Computed values

Formula  Symmetry  Functional  Bi2OS2–Sb2OS2 mixing energy (P4/nmm endmembers as reference) [meV per atom]
BiSb7O4S8  I4mm, tetragonal  rev-vdW-DF2  -8.047